{"formula": "KBiHf2O6", "sg": "R3", "xc": "r²SCAN", "remark": "doubtful: two programs disagree under PBEsol", "energy of formation [eV/atom]": -3.0}
{"formula": "C4H4TlI3N2", "sg": "P-1", "xc": "LDA", "remark": "doubtful", "mean electron mass [m_e]": 1.86}
{"formula": "Mg2InVO6", "sg": "R3", "xc": "r²SCAN", "volume [Å³/atom]": 11}
{"formula": "Sc2SbSe", "sg": "R-3m", "case": "-2.4% biaxial strain in the (11-20) plane", "xc": "r²SCAN", "volume [Å³/atom]": 22}
{"formula": "Tl4MnSnF12", "sg": "R-3m", "case": "+1% biaxial strain in the (0001) plane, other dimensions held", "xc": "PBEsol", "remark": "doubtful", "mean electron mass [m_e]": 7.95}
{"formula": "GeSiO4", "sg": "I41md", "case": "+3% biaxial strain in the (001) plane", "xc": "r²SCAN", "static permittivity": 23}
{"formula": "LaB4C4", "sg": "P-6m2", "case": "+1.2% biaxial strain in the (0001) plane", "xc": "LDA", "computed band gap [eV]": 0.0}
{"formula": "NbSn2Se2S4", "sg": "C2/m", "case": "+0.75% biaxial strain in the (001) plane", "xc": "HSE06+D3(BJ)", "computed band gap [eV]": 0.0}
{"formula": "TaNb2MoS8", "sg": "Pmm2", "case": "at 1 GPa", "xc": "HSE06+D3(BJ)", "computed band gap [eV]": 0.0}
{"formula": "SrLi2Pd", "sg": "Cmcm", "xc": "PET-OMat-S (machine-learned potential)", "bulk modulus [GPa]": 26}
{"formula": "Nb6C3N", "sg": "R3", "xc": "PBEsol", "density of states within about 0.2 eV of the Fermi level [states/eV per atom]": 0.534}
{"formula": "MnFeGe", "sg": "Pmmn", "case": "+2.4% biaxial strain in the (001) plane", "xc": "PBEsol", "longest distance from Fe to its first shell of neighbours [Å]": 2.657, "strain normal to the (001) plane [%]": -1.723}
{"formula": "SrPbSCl2", "sg": "P2/m", "xc": "r²SCAN", "remark": "doubtful: it includes the strain energy of another functional's geometry", "energy of formation [eV/atom]": -1.9}
{"formula": "Zr3In", "sg": "P63/mmc", "case": "on the lattice of Ti3In", "xc": "r²SCAN", "density of states within about 0.2 eV of the Fermi level [states/eV per atom]": 0.753}
{"formula": "Rb4O8ICl3", "sg": "Imm2", "xc": "PET-OMAD-S (machine-learned potential)", "volume [Å³/atom]": 20}
{"formula": "Ca2AuP", "sg": "R3m", "xc": "LC-ωPBE+SOC", "computed band gap [eV]": 4.3}